[DFT-HSE06] monoclinic Sc3Tl2InTe6 [#12]: theoretical band-gap energy = 0.40 eV